{"formula": "Mg₃PdGa₂Al₃", "sg": "#157", "xc": "PBEsol+SOC", "average DOS within approximately ±0.4 eV of the Fermi level [states/eV per atom]": 0.354}
{"formula": "Ge₅Si₇", "sg": "#25", "case": "Co-for-Si substitution (site 3 of 7), 1 of 28 replaced", "xc": "PBEsol", "remark": "doubtful", "net spin magnetisation per cell [μB]": 0.333, "largest local spin magnetic moment μ_spin [μB]": 0.219}
{"formula": "Ca₂Pd₂In₃", "case": "(110) slab, ≈8-Å-thick layer, indices in the ordered crystal's lattice basis", "xc": "PBEsol", "WF [eV]": 3.23}
{"formula": "MgYRh", "sg": "#157", "case": "Zr-for-Y substitution, 1 of 9 replaced", "xc": "r2SCAN-L", "average DOS within approximately ±0.4 eV of the Fermi level [states/eV per atom]": 0.595}
{"formula": "Pb4SnTe5", "sg": "I4/mmm", "case": "(110) surface, 9.6 Å film", "xc": "GAM", "remark": "doubtful: it includes the strain energy of another functional's geometry", "surface energy σ [J m-2]": 0.15}
{"formula": "Cu₂CdGeS₂Te₂", "sg": "#5", "xc": "HSE06", "computed widest band gap in the vicinity of the Fermi level [eV]": 1.078, "computed gap between the highest occupied and lowest unoccupied levels [eV]": 1.078}
{"formula": "lanthanum lutetium oxide (LaLuO₃)", "sg": "#156", "xc": "AM05", "formation enthalpy [eV per atom]": -3.47}
{"formula": "(112̄0) In₅N₃P₂ surface", "sg": "#160", "case": "3.7 Å slab", "xc": "LDA", "remark": "doubtful: it includes the strain energy of another functional's geometry", "surface energy σ [J m-2]": 0.69}